DFT results

Y2Cu4As5 (#139) (ε_[110] = -0.8%, uniaxial) was studied in r2SCAN, where its theoretical energy gap equals 0.0 eV. MnIrCoGe (F-43m) was studied in optB88-vdW, where its theoretical energy gap equals 0.0 eV. Experimentally, TiZrO4 (Pbcn) has a refractive index of 2.2 (film, at 500 nm). Within PBEsol, TiZrO4 (#12) is found to have an absorption edge at α = 10 μm⁻¹ of 3.456 eV, a spectral reflectance at 589 nm of 17.97 %, a refractive index at 589 nm of 2.472, an optical constant k at λ = 589 nm of 0.000, a refractive index at 193 nm of 2.002 and an optical constant k at λ = 193 nm of 1.155. Within PBEsol, Ge3Si3C2 (#6) ((001) in-plane biaxial strain of +1.5%, no out-of-plane cell relaxation) is found to have an electronic DOS in a window of about ±0.2 eV centered on the Fermi energy of 0.196 states/eV per atom, an elastic strain energy of 5.093 meV/atom and a mean in-plane stress (negative in compression) of 3.596 GPa. Mg2Zn3S4Se (#119) was studied in PET-OMat-S (machine-learned potential), where its average volume per atom equals 22 Å³/atom. Within LDA, Sc6Co2Ru3 (#71) (remark: doubtful: it includes the strain energy of another functional's geometry) is found to have a formation energy of -0.4 eV per atom. Within LAK, SrLa2RuO6 (R-3) is found to have a magnetic moment per atom of 0.2 Bohr magnetons per atom. Within r2SCAN, Cu2Cr3SbSe8 (#166) (all spins aligned parallel) is found to have a largest local magnetic moment (spin contribution) of 3.095 Bohr magnetons. Mn2GaS4 (#227) was studied in PBEsol (remark: not the ground state; doubtful: the run may have ended in a false, metastable or unconverged electronic or spin state), where its bulk elastic modulus equals 3 GPa. Within BLYP, copper(I) cyanide (CuCN) (#183) (biaxial ε∥ = -1.2%, (11-20) plane) (remark: doubtful: it relaxed to a cell whose proportions differ from the given one's by over 8%) is found to have a theoretical energy gap of 2.0 eV. Within PBEsol, BaMn3O4 (#65) is found to have a ρ of 5.224 g/cc, a mean nearest-neighbour (NN) spacing of 2.030 Å, a unit-cell edge length a of 5.517 Å, a unit-cell parameter b of 11.09 Å, a cell length c of 3.806 Å and a mean bond length between the Mn site and its 4 nearest neighbours of 1.938 Å. Within r2SCAN, Nb3V3RhGa (#146) is found to have a theoretical energy gap of 0.0 eV.